Calculated properties

compound & space group & system & theory & remark & result \\
\hline
ZnInAlS4 & I-4, #82 & Ge_In, substitution level 1/5 & LDA & doubtful & net spin moment of the cell 0.950 μB \\
TiSiO4 & F-43m & neutral Ti interstitial, 24-atom cell & LDA+U & - & net spin moment of the cell 2 μB; largest spin moment on one atom 1.765 μB \\
Ta3NbO10 & Pm & F substituting for O (site 8 of 10), 10% F & PBEsol & doubtful & net spin moment of the cell 0.428 μB; largest spin moment on one atom 0.333 μB \\
MgCdGa4O8 & F-43m, #216 & V_Ga⁰, 28-atom supercell & PBE+D3(BJ) & doubtful & net spin moment of the cell 3 μB \\